Relaxed structures from a DFT study of a free-standing (100) film of 6 cation layers cut from rutile (P42/mnm) SnO2; 2×1 cell, with 1 × (3 O replaced by 2 N) on each face per 30 Å² cell

They can include metastable forms, forms that only their symmetry keeps from distorting, and reference structures, such as a clean host or a free molecule. Many lattices were held, and may come from another functional. Learned potentials proposed many of the starting structures, and made any amorphous part.

A film (4 N, 18 O and 12 Sn atoms), relaxed in r2SCAN+rVV10:
34
Lattice="6.4011 0 0 0 4.7479 0 0 0 28.2" pbc="T T F"
O 4.797 4.24 7.023
Sn 3.28 0.026 8.195
Sn 6.304 0.017 8.295
N 1.606 1.125 8.338
O 4.749 1.032 9.095
N 0.01 3.265 9.57
O 3.21 3.319 9.578
Sn 1.588 2.374 10.456
Sn 4.831 2.421 10.574
O 3.172 1.404 11.346
O 0.027 1.35 11.395
O 1.62 3.769 12.025
O 4.782 3.792 12.066
Sn 3.184 0.023 12.909
Sn 0.015 4.739 12.913
O 1.599 0.973 13.799
O 4.798 0.986 13.769
O 3.199 3.348 14.401
O 0 3.36 14.432
Sn 1.614 2.397 15.291
Sn 4.783 2.365 15.287
O 0.016 1.418 16.134
O 3.178 1.395 16.175
O 4.771 3.724 16.805
O 1.626 3.778 16.855
Sn 6.368 0.047 17.626
Sn 3.21 0 17.744
O 1.588 0.945 18.622
N 4.788 0.89 18.63
O 0.049 3.406 19.106
Sn 4.896 2.391 19.905
N 3.192 3.499 19.863
Sn 1.518 2.4 20.005
O 0.001 1.864 21.177

A film (4 N, 18 O and 12 Sn atoms), relaxed in r2SCAN+rVV10:
34
Lattice="6.4011 0 0 0 4.7479 0 0 0 28.2" pbc="T T F"
N 4.81 4.128 6.981
Sn 3.334 0.034 8.216
Sn 6.286 0.035 8.215
N 1.61 1.03 8.618
O 4.811 1.023 9.214
O 0.014 3.318 9.666
O 3.205 3.319 9.67
Sn 1.609 2.303 10.476
Sn 4.811 2.41 10.643
O 0.033 1.41 11.462
O 3.186 1.41 11.458
O 1.608 3.774 12.014
O 4.813 3.811 12.075
Sn 3.188 4.737 12.941
Sn 0.031 4.734 12.95
O 4.809 0.943 13.822
O 1.611 0.931 13.857
O 3.209 3.305 14.413
O 0.012 3.325 14.451
Sn 4.796 2.34 15.32
Sn 1.624 2.375 15.327
O 0.027 1.405 16.183
O 3.19 1.384 16.221
O 4.781 3.711 16.827
O 1.639 3.764 16.879
Sn 6.379 0.021 17.663
Sn 3.222 4.727 17.778
O 1.599 0.911 18.668
N 4.801 0.853 18.679
O 0.062 3.365 19.127
Sn 4.907 2.364 19.942
N 3.203 3.47 19.899
Sn 1.53 2.372 20.045
O 0.011 1.849 21.219

A film (4 N, 18 O and 12 Sn atoms), relaxed in r2SCAN+rVV10:
34
Lattice="6.4011 0 0 0 4.7479 0 0 0 28" pbc="T T F"
O 4.801 4.072 6.979
Sn 3.335 0.124 8.141
Sn 6.268 0.124 8.139
N 1.601 1.142 8.3
N 4.802 1.263 8.818
O 0.053 3.423 9.532
O 3.149 3.425 9.536
Sn 1.6 2.348 10.309
Sn 4.803 2.423 10.42
O 0.038 1.42 11.256
O 3.164 1.42 11.252
O 1.599 3.776 11.862
O 4.804 3.816 11.873
Sn 3.182 0.007 12.748
Sn 0.02 0.004 12.757
O 4.8 0.969 13.617
O 1.603 0.955 13.661
O 3.205 3.33 14.227
O 6.4 3.35 14.265
Sn 1.615 2.395 15.131
Sn 4.787 2.359 15.129
O 0.018 1.42 15.984
O 3.181 1.399 16.023
O 4.772 3.725 16.64
O 1.63 3.78 16.688
Sn 6.371 0.041 17.468
Sn 3.213 4.745 17.584
O 1.591 0.933 18.47
N 4.792 0.877 18.48
O 0.054 3.391 18.938
Sn 4.898 2.385 19.746
N 3.194 3.491 19.704
Sn 1.521 2.392 19.849
O 0.003 1.864 21.021
